Simulation summary

adsorbed O<sub>2</sub> on bare Re(0001), intact molecule, surface coverage 0.95 nm^-2 | RPBE (remark: at best metastable, as a reacted form is lower in r2SCAN+rVV10) | shortest adsorbate–surface O–Re distance 1.81 angstrom